DFT results

At the PET-MAD-S 1.6 (machine-learned potential) level, orthorhombic Ga4Al2P5As in Pmm2, orthorhombic shows an elastic Debye temperature of 425.7 K. According to optB88-vdW, orthorhombic Cd5Se4Te in Imm2, orthorhombic (remark: without LO-TO splitting) has a highest zone-center phonon frequency of 186 cm-1. According to HSE06@PBE, orthorhombic ZnGeO2 in Cmc21, orthorhombic has a calculated band gap of 2.45 eV. At the MACE-MPA-0 (machine-learned potential) level, Hg5S3Se2 in R-3m shows a volume of 23.0 Å³/atom. According to RPBE, monoclinic K4GeCS6 in Cm, monoclinic (lattice parameters set to Ag4GeCS6 values) has a calculated band gap of 1.83 eV. At the MACE-MPA-0 (machine-learned potential) level, hexagonal TaN in P63/mmc, hexagonal shows a shear modulus (Hill average) of 168.2 GPa, a Young's modulus (Hill average) of 433.0 GPa, an elastic constant C11 of 676.5 GPa, an elastic constant C12 of 291.3 GPa, an elastic constant C13 of 182.7 GPa and an elastic constant C33 of 472.5 GPa. When TaN (hexagonal) is measured, the Young's modulus is 590 GPa. At the PBEsol level, SrPb2TeO6 in Fm-3m shows a formation energy of -1.53 eV/atom. At the PBE level, rocksalt SrSe shows a hole mass (harmonic mean over directions) of 0.434 m_e.